Calculated properties

Er$_{2}$HfS$_{5}$ in Pnma, Hf vacancy (V$_{Hf}$)
functional: r2SCAN with HSE06 band edges
remark: further charges may be stable
zero phonon line (hole capture at charge -4): 1.31 eV
relaxation energy (hole capture at charge -4): 0.23 eV
mean phonon energy (hole capture at charge -4): 22 meV
lower bound on the Huang Rhys factor (hole capture at charge -4): 10.5
classical barrier to nonradiative capture (hole capture at charge -4): 1.24 eV
emission peak if radiative (hole capture at charge -4): 1.07 eV